Within HSE06, V_O defect in amorphous InGaZnO4 with a low density of 5.53 g/cm³ (sample #4, 168 atoms) (remark: a learned potential made the glass; not checked against measurements; corrected for the glass's own relaxation) is found to have a long-range migration barrier from the lowest-energy site, charge state +2 of 1.21 eV.